Computed values

At the LC-ωPBE-D3(BJ)/SMD//B3LYP-D4 level, the aqueous oxidation of the Si-Si bond of SiH3-SiH3 (a cluster model of silicon) by Cl2 (3 further explicit waters, etchant at 1 mol/L, one-step oxidation) (remark: this method missed its lab check; the change with temperature is unreliable) shows a decadic logarithm of the Eyring–Polanyi rate per bond in s⁻¹ at 80 °C with etchant at 1 mol dm⁻³ of -4.6.
According to ωB97M-V/C-PCM//B3LYP-D4, Si-Si bond cleavage in SiH₂(SiH₃)-SiH₃ (a cluster model of silicon) by F⁻ in aqueous solution (2 additional explicit water molecules, 1 M etchant, associative mechanism) (remark: this method missed its lab check; the change with temperature is unreliable; rough, as its top isn't a saddle) has a decadic logarithm of the Eyring–Polanyi rate per bond in s⁻¹ at 80 °C with etchant at 1 mol dm⁻³ of 0.2.
At the DLPNO-CCSD(T)/CBS//B3LYP-D4 plus ωB97M-V/SMD solvation level, the aqueous cleavage of the Si-H bond of SiH2(SiH3)-H (a cluster model of silicon) by acid hydrolysis with H3O⁺ (3 further explicit waters, etchant at 1 mol/L, direct path with no adduct) (remark: this method missed its lab check; the change with temperature is unreliable; probably too high, as the hydronium must stay beside the bond) shows a decadic logarithm of the Eyring–Polanyi rate per bond in s⁻¹ at 80 °C with etchant at 1 mol dm⁻³ of -9.7 and a decadic logarithm of the Eyring–Polanyi rate per bond in s⁻¹ at 160 °C with etchant at 1 mol dm⁻³ of -7.2.
According to ωB97M-V/C-PCM//B3LYP-D4, the Si(SiH₃)₃-H + CH3COOOH reaction (Si-H oxidation in water, cluster model of Si) (3 extra explicit waters, c(etchant) = 1 mol/L, oxidation in one step) (remark: this method missed its lab check; another saddle is lower in this method) has a decadic logarithm of the Eyring–Polanyi rate per bond in s⁻¹ at 25 °C with etchant at 1 mol dm⁻³ of -14.4.
At the LC-ωPBE-D3(BJ)/SMD//B3LYP-D4 level, Si(NH₂)₂NH(SiH₂NH)₃ ring (cluster model of silicon nitride) + F⁻ in water, cleavage of the Si-N bond of Si(NH₂)₂-NH (3 additional explicit water molecules, 1 M etchant, associative mechanism) (remark: this method missed its lab check; the change with temperature is unreliable; ωB97M-V's Si-N barriers are far below those from measured etch rates) shows a decadic logarithm of the Eyring–Polanyi rate per bond in s⁻¹ at 80 °C with etchant at 1 mol dm⁻³ of -2.7.
According to r2SCAN-D4/SMD//B3LYP-D4, aqueous-phase scission of the indium–oxygen bond in InCl₂(H₂O)-OIn(OH)₂(H₂O) (a molecular model for In₂O₃) by HF (3 additional explicit H₂O, etchant at 1 mol L⁻¹, path starting with binding of the new group at the metal center) (remark: this method missed its lab check; the change with temperature is unreliable; the metal has fewer neighbors than in many solids, so may react far more easily than its film; the metal may hold too few waters; ωB97M-V's barriers on metals are below measured ones; forms with a further bridge, which can be much lower, were left out) has a decadic logarithm of the Eyring–Polanyi rate per bond in s⁻¹ at 80 °C with etchant at 1 mol dm⁻³ of 8.0.
According to ωB97M-V/C-PCM//B3LYP-D4, F⁻-induced Si–N bond scission in SiF₃-NHSi(NH₂)₃ (a cluster representing silicon nitride) in water (3 additional explicit water molecules, 1 M etchant, associative mechanism) (remark: this method missed its lab check; the change with temperature is unreliable; ωB97M-V's Si-N barriers are far below those from measured etch rates) has a decadic logarithm of the Eyring–Polanyi rate per bond in s⁻¹ at 80 °C with etchant at 1 mol dm⁻³ of 4.3.
According to ωB97M-V/C-PCM//B3LYP-D4, the aqueous cleavage of the Si-N bond of Si(OSiH3)3-NHSiH3 (a cluster model of silicon oxynitride) by H3PO4 with H3O⁺ (3 further explicit waters, etchant at 1 mol/L, its parts already together, associative path) (remark: this method missed its lab check; the change with temperature is unreliable; ωB97M-V's Si-N barriers are far below those from measured etch rates) has a log10 of the Eyring rate constant per bond (s⁻¹) at 80 °C and 1 M preassociated etchant of 5.5 and a log10 of the Eyring rate constant per bond (s⁻¹) at 160 °C and 1 M preassociated etchant of 4.8.
According to LC-ωPBE-D3(BJ)/SMD//B3LYP-D4, the aqueous cleavage of the Si-Si bond of Si(SiH3)(OH)2-SiH3 (a cluster model of silicon) by OH⁻ (6 further explicit waters, etchant at 1 mol/L, associative path) (remark: this method missed its lab check; the change with temperature is unreliable) has a decadic logarithm of the Eyring–Polanyi rate per bond in s⁻¹ at 80 °C with etchant at 1 mol dm⁻³ of 5.0.
According to ωB97M-V/C-PCM//B3LYP-D4, hydrolytic Si–N scission by the acid H₃O⁺(aq) in a SiF₃-NHSiH₃ cluster representing silicon nitride (2 additional explicit water molecules, 1 M etchant, associative mechanism) (remark: this method missed its lab check; the change with temperature is unreliable; ωB97M-V's Si-N barriers are far below those from measured etch rates) has a decadic logarithm of the Eyring–Polanyi rate per bond in s⁻¹ at 80 °C with etchant at 1 mol dm⁻³ of 2.1 and a decadic logarithm of the Eyring–Polanyi rate per bond in s⁻¹ at 160 °C with etchant at 1 mol dm⁻³ of 2.5.
At the LC-ωPBE-D3(BJ)/SMD//B3LYP-D4 level, cleavage of Si-O in Si(CH₂NH₂)(OH)₂-OSiH₃ by F⁻ in water, Si(CH₂NH₂)(OH)₂-OSiH₃ being a cluster model of either a low-k film or a silane monolayer (3 additional explicit water molecules, 1 M etchant, associative mechanism) (remark: this method missed its lab check; the change with temperature is unreliable) shows a decadic logarithm of the Eyring–Polanyi rate per bond in s⁻¹ at 80 °C with etchant at 1 mol dm⁻³ of 1.2.
At the r2SCAN-D4/SMD//B3LYP-D4 level, aqueous-phase scission of the zirconium–oxygen bond in Zr(OH)₃-OZr(OH)₃ (a molecular model for ZrO₂) by H₃PO₄ (2 additional explicit H₂O, etchant at 1 mol L⁻¹, path starting with binding of the new group at the metal center) (remark: this method missed its lab check; the change with temperature is unreliable; another path, with a much lower barrier, may be taken instead; the metal has fewer neighbors than in many solids, so may react far more easily than its film; the metal may hold too few waters; ωB97M-V's barriers on metals are below measured ones; forms with a further bridge, which can be much lower, were left out) shows a decadic logarithm of the Eyring–Polanyi rate per bond in s⁻¹ at 80 °C with etchant at 1 mol dm⁻³ of 6.3 and a decadic logarithm of the Eyring–Polanyi rate per bond in s⁻¹ at 160 °C with etchant at 1 mol dm⁻³ of 7.5.